r2SCAN gives Sr2SO5 [C2/m] (remark: doubtful: the result may have an error that comes from the set-up or the analysis) a mean first-shell distance at the Sr site of 2.499 Å.